DFT results

Within r²SCAN, lanthanum in place of an tantalum atom in amorphous Ta<sub>40</sub>W<sub>35</sub>Si<sub>25</sub> (mean over sites) (remark: a learned potential made the glass) is found to have a QTAIM charge of La of 0.77 e, a Bader region volume of the La atom of 18.2 Å^3, an on-site magnetic moment of La of 0 μ_B and a NN distance around La of 2.68 Å.
Diffusion of interstitial lanthanum in tungsten mononitride [Pm-3m] was studied in r²SCAN (remark: a structure wasn't relaxed in its final electronic state), where its Q<sub>Bader</sub>(La), lowest-energy state equals 1.61 e, its μ(La) in the lowest-energy state equals 0 μ_B, its defect relaxation volume in the ground state equals 18.6 Å^3, its shortest La-N distance in the lowest-energy state equals 2.51 Å and its shortest La-W distance in the lowest-energy state equals 2.96 Å.
Within r2SCAN (VASP), lanthanum on a gold site at a coherent twin boundary (CTB) on (111) in gold [Fm-3m] is found to have a Bader charge on La at the site closest to the fault plane of 1.7 e, a closest lanthanum–gold contact at the position nearest the plane of the fault of 3.018 Å, a La off-site displacement (site nearest the fault plane) of 0.00 Å, a Bader charge on La in the bulk-like region far from the fault of 1.6 e, a shortest La–Au bond length far from the fault of 3.001 Å and an off-site shift Δr(La) at a site remote from the fault of 0.00 Å.
an excess La atom in non-crystalline Ru<sub>46</sub>W<sub>28</sub>N<sub>26</sub> (relaxed from the largest voids, mean over sites) was studied in r²SCAN (remark: a learned potential made the glass), where its net atomic charge of La from Bader analysis, saddle point of the easiest hop equals 1.56 e, its Bader atomic volume of La at the saddle point of the lowest-barrier jump equals 18.6 Å^3, its atomic magnetic moment of La at the saddle of the minimum-barrier hop equals 0 μ_B and its La nearest-neighbor distance in the transition state of the easiest hop equals 2.42 Å.
La on Ta's site in amorphous Cu50Ta50 (mean over sites) was studied in r²SCAN (remark: a learned potential made the glass), where its QTAIM charge of La equals 0.81 e, its Bader region volume of the La atom equals 19.5 Å^3, its on-site magnetic moment of La equals 0 μ_B and its NN distance around La equals 2.67 Å.
La<sub>Al</sub> in ruthenium aluminide [Pm-3m] was studied in r²SCAN, where its q<sub>Bader</sub>(La) equals 0.71 e, its atomic magnetic moment of lanthanum equals 0 μ_B, its Ω<sub>rel</sub> equals 12.1 Å^3, its shortest lanthanum-ruthenium distance equals 2.63 Å and its shortest lanthanum-aluminum distance equals 3.09 Å.